DFT results

Compound & Space group & Theory & Remark & Surface energy σ [J/m^2] \\
\hline
Sc2Hf3Ir3Cu2Sn2Sb3(071) & Imm2 & r2SCAN & may be polar & 1.75 \\